{"formula": "bare amorphous InGaZnO4", "case": "Si atom (bonded to 3 H and N, and to O of the surface) of intact adsorbed SiH3(NMe2), coverage 0.86 per nm²", "xc": "HSE06 ΔSCF on r²SCAN+rVV10 geometries", "remark": "its lab check passed, but had no case like this; one small patch, and a learned potential made the glass; at best metastable, as a reacted form is lower", "Si 2p3/2 XPS peak position on a binding-energy scale zeroed at the adsorbate-free surface's vacuum level and calibrated with one measured line [eV]": 106.84}
{"formula": "gas-phase reaction SOCl2 → SCl2 + O", "xc": "PBE0-D3(BJ)", "d_reactant(S-O), leaving ligand [Å]": 1.435, "summed Wiberg-Mayer bond order to the departing ligand": 1.39, "relaxed force constant of the dissociating bond [N/m]": 1048, "net Bader charge on the leaving group in the reactant [e]": -1.23, "bond snapping energy (electronic, unrelaxed fragments) [kJ/mol]": 444}
{"formula": "CH3C(C)CHC(C)CH3 adsorbed on Ru(0001) precovered with 3.9 O per nm²", "case": "1.02 nm² cell", "xc": "RPBE//rev-vdW-DF2", "remark": "the same calculation in rev-vdW-DF2 missed its lab check on clean surfaces", "energy of formation from CH4(g) and H2(g) [eV]": 8.00, "weakening of adsorption relative to the clean surface (positive if weaker) [eV]": 0.86}
{"formula": "missing oxygen atom in the amorphous In2O3 network", "case": "sample #6, 180 atoms", "xc": "DD-PBE0 + transition-state theory with r²SCAN prefactors", "remark": "a learned potential made the glass; not checked against measurements; the highest saddle's energy is only estimated; corrected for the glass's own relaxation", "Arrhenius activation energy of the defect diffusivity (q = +2, 100–400 °C) [eV]": 1.08, "Arrhenius pre-exponential of the diffusivity as log10(D_0 in cm²/s), q = +2, T = 100–400 °C": -1.3}
{"formula": "non-crystalline Al2O3 with 7.2 F atoms per square nanometre", "case": "reaction Al* + F* + Al(CH3)3(g) → Al(CH3)* + AlF(CH3)2(g) at a top Al atom (originally bonded to 2 O and 2 F), cell area 1.11 nm²", "xc": "rev-vdW-DF2//r²SCAN+rVV10", "remark": "not checked against measurements; one patch of a glass that a learned potential made; the surface is metastable, as it has a lower form", "ΔE_uptake of the ligand [eV]": -0.31}
{"formula": "V_N–H complex near the Si(001)/Si3N4 interface", "case": "0.1 Å from interface 1 on the Si side", "xc": "HSE06", "remark": "one site in one model; this method missed its lab check", "29Si isotropic hyperfine interaction at the main spin-bearing atom, charge state +1 [MHz]": -45.0}
{"formula": "N2O adsorbed on bare InP(110)", "case": "coverage 0.68 per nm², intact", "xc": "HSE06-D3//r²SCAN+rVV10", "remark": "the same calculation in r2SCAN+rVV10 missed its lab check; at best metastable, as a reacted form is lower in r2SCAN+rVV10", "electronic adsorption energy ΔE_ads, exothermic negative [eV]": -0.37}
{"formula": "amorphous phase of In-Ga-Zn-O with 3:1:2 cation stoichiometry", "case": "O atom (bonded to 2 Ga and 1 Zn; 2.80 Å from the defect) at an O vacancy holding one H (charge +1; as H on metal; the missing O was bonded to 1 In, 1 Ga and 2 Zn; nearest metals Ga at 1.7 Å, In at 2.2 Å, Zn at 2.9 Å, Zn at 3.0 Å and Zn at 3.0 Å)", "xc": "HSE06 on r²SCAN geometries", "remark": "such values missed their lab check; a learned potential made the glass; includes a lasting rearrangement of the glass", "nuclear quadrupole coupling constant C_Q of ¹⁷O [MHz]": 4.19}
{"formula": "a-Si3N4 with 4.3 NH2/nm² and 4.3 NH/nm²", "case": "reaction NH2* + AcOH → OAc* + NH3 (AcOH = acetic acid), 10 Pa gas pressure, 1.16 nm² cell", "xc": "transition-state theory on r²SCAN+rVV10", "remark": "this method missed its lab check on sticking probabilities; an unconfirmed saddle; its edge-sharing tetrahedra may be unusually reactive; one patch of a glass that a learned potential made; the slab has a lower form; with estimated vibrations", "log10 of the net rate per site in s⁻¹ at 150 °C, for this reaction in the absence of competing ones": 1.4, "log10 of the net rate per site in s⁻¹ at 250 °C, for this reaction in the absence of competing ones": 1.0, "log10 of the net rate per site in s⁻¹ at 350 °C, for this reaction in the absence of competing ones": 0.7, "log10 of the net rate per site in s⁻¹ at 450 °C, for this reaction in the absence of competing ones": 0.6}
{"formula": "a-SiO2 slab with 4.1 surface OH per nm²", "case": "tetrakis(tert-butoxo)hafnium adsorbed on a full inhibitor layer of butylphosphonic acid (bound by BuPO3H2 + OH* → PC4H10O3* + H2O; 3.4 per nm²), supercell area of 1.45 nm²", "xc": "transition-state theory on HSE06-D3(BJ)//r²SCAN+rVV10", "remark": "not checked against measurements; crowded by its periodic images; one patch of a glass that a learned potential made; the slab has a lower form; with estimated vibrations", "E_a(molecular desorption, 250 °C) in the Arrhenius rate law [eV]": 0.87, "log10 k_des (k_des in s⁻¹) for desorption of the intact molecule at 150 °C": 10.4, "log10 k_des (k_des in s⁻¹) for desorption of the intact molecule at 250 °C": 12.4}
{"formula": "Pd", "sg": "Fm-3m, no. 225", "case": "substitutional W on the Pd site at the 1/2⟨110⟩ edge dislocation, 1/2⟨110⟩(111) slip system, dislocation line along ⟨112⟩, one defect every 9.5 Å along the dislocation", "xc": "PBEsol", "nearest-neighbor distance of W in the bulk [Å]": 2.7, "Löwdin atomic charge on W (bulk) [e]": 0.34}
{"formula": "PtAl intermetallic", "sg": "P2_13, no. 198", "case": "self-supporting film (orientation (111), thickness 1.13 nm), 16-atomic-layer slab, asymmetrically terminated, top ending in Pt and truncated 0.87 Å above the next Al layer", "xc": "r2SCAN", "N(E_F) [states/(eV atom)]": 0.243}